Simulation summary

Q: What does HSE06 give for negative charge carriers (e⁻) in Dy1 Li1 O2 (Pnma)?
A: The thermoelectric power (TEP) at 600 K with doping of 1e+18 per cubic centimetre is -631 μV K⁻¹, the thermoelectric power (TEP) at 600 K with doping of 1e+19 per cubic centimetre is -434 μV K⁻¹, the thermoelectric power (TEP) at 600 K with doping of 1e+20 per cubic centimetre is -245 μV K⁻¹ and the thermoelectric power (TEP) at 600 K with doping of 1e+21 per cubic centimetre is -94 μV K⁻¹.

Q: What does HSE06 + spin-orbit coupling give for hole-type charge carriers in Ag3 Al2 In1 Se6 (I-4)?
A: The thermoelectric power (TEP) at 600 K with doping of 1e+18 per cubic centimetre is 643 μV K⁻¹, the thermoelectric power (TEP) at 600 K with doping of 1e+19 per cubic centimetre is 446 μV K⁻¹, the thermoelectric power (TEP) at 600 K with doping of 1e+20 per cubic centimetre is 259 μV K⁻¹ and the thermoelectric power (TEP) at 600 K with doping of 1e+21 per cubic centimetre is 109 μV K⁻¹.

Q: What does r2SCAN + spin-orbit coupling give for hole-type charge carriers in C4H6O6Zn (P21/c)?
A: The thermoelectric power (TEP) at 600 K with doping of 1e+18 per cubic centimetre is 849 μV K⁻¹, the thermoelectric power (TEP) at 600 K with doping of 1e+19 per cubic centimetre is 651 μV K⁻¹, the thermoelectric power (TEP) at 600 K with doping of 1e+20 per cubic centimetre is 452 μV K⁻¹ and the thermoelectric power (TEP) at 600 K with doping of 1e+21 per cubic centimetre is 252 μV K⁻¹.

Q: What does r2SCAN + spin-orbit coupling give for negative charge carriers (e⁻) in Ag1 Cu1 Ga1 In1 Te4 (I-4) (remark: The undoped crystal's own electrons and holes change the coefficient by 10 μV/K or more up to 10¹⁸ per cm³ at 900 K, and the second set's often at heavier doping and lower temperature too. Those values hang on the gap, and on giving electrons and holes the same relaxation time. r2SCAN usually makes a gap too narrow. HSE06 gives these bands a gap of 0.90 eV)?
A: The thermoelectric power (TEP) at 600 K with doping of 1e+18 per cubic centimetre is -253 μV K⁻¹, the thermoelectric power (TEP) at 600 K with doping of 1e+19 per cubic centimetre is -121 μV K⁻¹ and the thermoelectric power (TEP) at 600 K with doping of 1e+20 per cubic centimetre is -96 μV K⁻¹.

Task: estimate the HSE06 + spin-orbit coupling result for electrons in GaAl3O6 (P-1).
Answer: thermoelectric power (TEP) at 600 K with doping of 1e+18 per cubic centimetre -456 μV K⁻¹, thermoelectric power (TEP) at 600 K with doping of 1e+19 per cubic centimetre -262 μV K⁻¹ and thermoelectric power (TEP) at 600 K with doping of 1e+20 per cubic centimetre -99 μV K⁻¹

Q: What does r2SCAN + spin-orbit coupling give for negative charge carriers (e⁻) in Ca4 O1 P1 Sb1 (I4mm)?
A: The thermoelectric power (TEP) at 600 K with doping of 1e+18 per cubic centimetre is -459 μV K⁻¹, the thermoelectric power (TEP) at 600 K with doping of 1e+19 per cubic centimetre is -265 μV K⁻¹ and the thermoelectric power (TEP) at 600 K with doping of 1e+20 per cubic centimetre is -107 μV K⁻¹.

Q: What does HSE06 + spin-orbit coupling give for negative charge carriers (e⁻) in In1 Mg2 N4 V1 (Pmn21)?
A: The thermoelectric power (TEP) at 600 K with doping of 1e+18 per cubic centimetre is -776 μV K⁻¹, the thermoelectric power (TEP) at 600 K with doping of 1e+19 per cubic centimetre is -577 μV K⁻¹, the thermoelectric power (TEP) at 600 K with doping of 1e+20 per cubic centimetre is -380 μV K⁻¹ and the thermoelectric power (TEP) at 600 K with doping of 1e+21 per cubic centimetre is -185 μV K⁻¹.

Task: estimate the r2SCAN + spin-orbit coupling result for holes in Ba3SiO5 (P-43m).
Answer: thermoelectric power (TEP) at 600 K with doping of 1e+18 per cubic centimetre 827 μV K⁻¹, thermoelectric power (TEP) at 600 K with doping of 1e+19 per cubic centimetre 629 μV K⁻¹, thermoelectric power (TEP) at 600 K with doping of 1e+20 per cubic centimetre 430 μV K⁻¹ and thermoelectric power (TEP) at 600 K with doping of 1e+21 per cubic centimetre 231 μV K⁻¹